According to GGA-PBEsol, Co5AlTa2 in C222 has a mixing energy relative to TaAl3 and TaCo3 in the I4/mmm structure of -46.69 meV atom⁻¹, a Poisson's ratio ν_H in the Hill approximation of 0.370, a polycrystalline longitudinal elastic wave velocity v_l of 5.215 km/s, an isotropic aggregate V_S of 2.366 km/s and a Debye temperature Θ_D from the average sound velocity of 344.8 K.
At the GGA-PBEsol level, Ta2Al5Co in Cmmm (remark: not the ground state) shows a mixing energy relative to TaAl3 and TaCo3 in the I4/mmm structure of 127.6 meV atom⁻¹, a Poisson's ratio ν_H in the Hill approximation of 0.267, a polycrystalline longitudinal elastic wave velocity v_l of 5.718 km/s, an isotropic aggregate V_S of 3.223 km/s and a Debye temperature Θ_D from the average sound velocity of 431.4 K.